Simulation summary

r2SCAN+rVV10 predicts that HfRaS$_3$ [Pm$\bar{3}$m] has an energy above hull of 0.0 meV/atom, a cohesive energy of 5.65 eV/atom, a density of 6.64 g/cm³ and a formation energy with spin-orbit coupling of -2.127 eV/atom.